{"formula": "hexagonal Zr3V2Sn3", "sg": "P63/mcm, hexagonal", "xc": "DFT-r2SCAN", "formation energy from the elements [eV per atom]": -0.46}
{"formula": "Li5RhN4", "sg": "P4/m", "xc": "DFT-r2SCAN", "formation energy from the elements [eV per atom]": -0.31}
{"formula": "monoclinic TlCu3S2", "sg": "C2/m, monoclinic", "xc": "DFT-r2SCAN", "formation energy from the elements [eV per atom]": -0.29, "observed": "formation enthalpy -145.8 kJ/mol (298 K, EMF)"}
{"formula": "MgGa2Se2S2", "sg": "C2", "xc": "DFT-r2SCAN", "formation energy from the elements [eV per atom]": -1.00}
{"formula": "HgGa2SiAs4", "sg": "I-4", "xc": "DFT-r2SCAN", "formation energy from the elements [eV per atom]": -0.22}
{"formula": "Ba3SrGa3Al3O12Te", "sg": "R3c", "xc": "DFT-r2SCAN", "formation energy from the elements [eV per atom]": -2.81}
{"formula": "rhombohedral ZnBe2Se3", "sg": "R3m, rhombohedral", "xc": "r²SCAN+rVV10", "formation energy from the elements [eV per atom]": -0.86}
{"formula": "rhombohedral ZnBeTe2", "sg": "R3m, rhombohedral", "xc": "r²SCAN+rVV10", "formation energy from the elements [eV per atom]": -0.47}